Calculated properties

r2SCAN molecular dynamics predicts that one impact of a neutral 5 eV O atom on bare monoclinic HfO₂(-111) slab (incident along the normal, on a line that passes 0.80 Å from O 1.2 Å below the top and 1.59 Å from Hf 1.2 Å below the top, slab at 0 K) (remark: the total energy wasn't well conserved; one trajectory, not a mean) has a kinetic energy of all atoms neither sputtered nor reflected at the end of the run (252 fs) of 3.17 eV, a final potential energy gain after 252 fs of 1.09 eV and an energy lost to the surrounding solid (modeled as damping) by the end of the simulation at 252 fs of 1.10 eV. r2SCAN molecular dynamics gives one impact of a neutral 25 eV He atom on bare (100) face of W (incident along the normal, on a line that passes 0.53 Å from W at the top and 1.73 Å from W 1.5 Å below the top, slab at 0 K) (remark: one trajectory, not a mean) a kinetic energy of all atoms neither sputtered nor reflected at the end of the run (93 fs) of 0.47 eV, a final potential energy gain after 93 fs of 0.78 eV and an energy lost to the surrounding solid (modeled as damping) by the end of the simulation at 93 fs of 0.02 eV. r2SCAN molecular dynamics gives one impact of a neutral 36 eV Ar atom on graphite cut parallel to the (0001) plane (incident along the normal, aimed at a point 0.1 Å from the highest C atom, on a line that passes 0.10 Å from C at the top and 1.36 Å from C at the top, slab at 0 K) (remark: one trajectory, not a mean) a kinetic energy of all atoms neither sputtered nor reflected at the end of the run (163 fs) of 12.88 eV, a final potential energy gain after 163 fs of 10.37 eV and an energy lost to the surrounding solid (modeled as damping) by the end of the simulation at 163 fs of 5.00 eV.